crystal; case; functional; result
Cl-precovered Mo(110) (8.9 Cl per nm²) with adsorbed HCOOH; in-plane cell area 1.12 nm²; rev-vdW-DF2; "longest O-C bond length within the adsorbate 1.35 Å; C-H bond length within the adsorbate 1.11 Å; O-H bond length within the adsorbate 0.99 Å"
adsorbed BH2OC(CF3)(CHC(CF3)(O)) on Rh(211); -; rev-vdW-DF2; "longest O-C bond length within the adsorbate 1.42 Å; longest C-C bond length within the adsorbate 1.55 Å; longest C-F bond length within the adsorbate 1.36 Å"